Simulation summary

crystal; symmetry; system; functional; remark; WF [eV]
Re3Ru; Imm2; (100) surface, 8.2 Å film; r2SCAN; -; 4.54
Ru3PtGeSi3; P4mm; (110) surface, 10.6 Å film; HSE06; -; 4.89
SiBiTe3; -; Sn_Bi center in a sheet, 25% Sn; HSE06; -; 5.18
Sc3AsTe; P21/m; (010) surface, 7.9 Å film; HSE06; -; 3.52
Cu11Al; P-62m; (10-10) surface, 3.8 Å film; r2SCAN+D3(BJ); doubtful; 4.40
Ni6Zn2Ge; -; (10-10)-cut slab, about 12 Å thick (on the ordered crystal's own axes), with Au for the outermost Ni; PBEsol; -; 5.17
Co4PdNi3; C2/m; (010) surface, 6.3 Å film; r2SCAN; -; 4.41
Sc5Pt4Zn; P4/mmm; (101) surface, 13.0 Å film; r2SCAN; -; 3.86